{"compound": "carbon (C)", "space_group": "Fd3̄m, cubic", "system": "H interstitial neighboring the H interstitial (Hᵢ–Hᵢ), ground-state structure at each charge state q", "method": "HSE", "ΔE_f (q = 0) at a hydrostatic volume change ΔV/V_0 = -1.5% [meV]": 335, "ΔE_f (q = 0) at a hydrostatic volume change ΔV/V_0 = +1.5% [meV]": -329, "ΔE_f at -2% biaxial strain in the (001) plane, lowest-energy defect orientation, q = 0 [meV]": 781, "ΔE_f at +2% biaxial strain in the (001) plane, lowest-energy defect orientation, q = 0 [meV]": -776, "ΔE_form (-1% strain, uniaxial stress ∥ [110], q = 0, most stable orientation) [meV]": 103, "ΔE_form (+1% strain, uniaxial stress ∥ [110], q = 0, most stable orientation) [meV]": -284}
{"compound": "HF on freestanding 1L-WS₂", "system": "0.72 intact molecules per nm²", "method": "HSE06-D3//r2SCAN+rVV10", "remark": "not checked against measurements", "adsorption energy (negative if bound) [eV]": -0.16}